NaTl-type LiZn (space group Fd-3m), (111) surface, 14.0 Å film | PBEsol | mean distance to the nearest neighbour 2.570 Å | distance between the film's outermost nuclei 12.66 Å | shortest distance between two atoms 2.514 Å
Ti₂GeSi₃(100) surface (space group C2, #5), 8.5 Å film | PBE | mean distance to the nearest neighbour 2.555 Å | distance between the film's outermost nuclei 6.566 Å | shortest distance between two atoms 2.505 Å
AlB2, (11-20) film, about 8 Å thick, with W for the outermost Al | PBEsol | mean distance to the nearest neighbour 1.925 Å | height between the outermost atoms 6.166 Å | distance from a replaced site to the nearest atom of the rest of the film 2.312 Å
Ga₂AlSbAs₂(100) surface (space group I4̄m2, #119), 6.2 Å film | r²SCAN | mean distance to the nearest neighbour 2.488 Å | distance between the film's outermost nuclei 4.854 Å | shortest distance between two atoms 2.447 Å
rock-salt titanium mononitride(110) surface, 10.3 Å film | LDA | mean distance to the nearest neighbour 2.030 Å | distance between the film's outermost nuclei 8.791 Å | shortest distance between two atoms 1.962 Å
t-zirconium oxide(100) surface, 9.0 Å film | PBEsol | mean distance to the nearest neighbour 2.052 Å | distance between the film's outermost nuclei 7.296 Å | shortest distance between two atoms 2.011 Å
InGaSe₂ (space group P3̄m1, #164), 2D slab, 2 layers | PBE+D3(BJ) | mean distance to the nearest neighbour 2.573 Å | height between the outermost atoms 13.30 Å | mean spacing of the layers 8.290 Å
Si₂CGe(010) surface (space group Cm, #8), 5.2 Å film | PBE | mean distance to the nearest neighbour 2.007 Å | distance between the film's outermost nuclei 4.636 Å | shortest distance between two atoms 1.799 Å
B₃As₂Sb(100) surface (space group Imm2, #44), 6.9 Å film | LDA | mean distance to the nearest neighbour 2.050 Å | distance between the film's outermost nuclei 5.693 Å | shortest distance between two atoms 2.000 Å
HfZrO₄ (hafnium zirconate) (space group Cmmm, #65), (100) surface plane, 13.7 Å film | PBEsol | mean distance to the nearest neighbour 2.015 Å | distance between the film's outermost nuclei 13.12 Å | shortest distance between two atoms 1.941 Å
Pb2SSe (space group P4mm), (110) surface, 12.3 Å film | PBEsol | mean distance to the nearest neighbour 2.783 Å | distance between the film's outermost nuclei 8.952 Å | shortest distance between two atoms 2.705 Å
BaMg2Pb2 (space group P4/nmm), (100) surface, 4.9 Å film | PBEsol | mean distance to the nearest neighbour 3.047 Å | distance between the film's outermost nuclei 2.962 Å | shortest distance between two atoms 2.867 Å